DFT results

HO–Si(O)(O)–Si–CH3 surface dimer under +0.5% strain | r²SCAN ΔSCF with a full core hole | Si 2p core-level shift of the left atom: 2.61 eV | Si 2p CLS (right atom): 0.47 eV